DFT results

- trigonal ordered Al$_{0.25}$Ga$_{0.75}$N (P3m1, trigonal): PBE+D3(BJ) (remark: doubtful: it includes the strain energy of another functional's geometry) energy of mixing from AlN and GaN in the P63mc structure 6.519 meV/atom